β-As$_{2}$Ni, Ni-site Cu (Cu$_\text{Ni}$), 1 in every 8 substituted by LAK (remark: doubtful: it includes the strain energy of another functional's geometry) -> substitution energy E$_{sub}$ 1.12 eV
HfS$_{8}$Zr$_{3}$ (Pm, No. 6), Zr-site Y (Y$_\text{Zr}$) (site 1 of 3), 1 in every 6 substituted by PET-OMAD-S (machine-learned potential) -> substitution energy E$_{sub}$ -0.01 eV
NiAl (R-3m), Pt substituting for Ni, under +1.6% of biaxial strain in the (0001) plane ({111} on the underlying cubic axes), 1 in 16 by r2SCAN+rVV10 -> substitution energy E$_{sub}$ -1.09 eV
InN$_{6}$Sc$_{5}$ (Cmmm, No. 65), Sc-site Ti (Ti$_\text{Sc}$) (site 1 of 3), 1 in every 10 substituted by PBE -> substitution energy E$_{sub}$ 0.58 eV
CaPd2Si2 (I4/mmm), As substituting for Si, 1 in 10 by SCAN (remark: doubtful: it includes the strain energy of another functional's geometry) -> substitution energy E$_{sub}$ -0.12 eV
Se$_{4}$SnTa (P$\bar{3}$m1, No. 164), Ta-site Sb (Sb$_\text{Ta}$), 1 in every 4 substituted by LDA (remark: doubtful: it includes the strain energy of another functional's geometry) -> substitution energy E$_{sub}$ 1.50 eV
WMoTe4 (P-6m2), Nb substituting for Mo, 1 in 4 by PBE (remark: doubtful: it includes the strain energy of another functional's geometry) -> substitution energy E$_{sub}$ -0.65 eV
BrNZr, N-site P (P$_\text{N}$) in a sheet, 1 in every 8 substituted by r2SCAN (remark: doubtful: it includes the strain energy of another functional's geometry) -> substitution energy E$_{sub}$ 3.35 eV